AlInGaTe2S2 in Pm by PBE => avg. NN distance (In) 2.654 Å, avg. NN distance (Al) 2.580 Å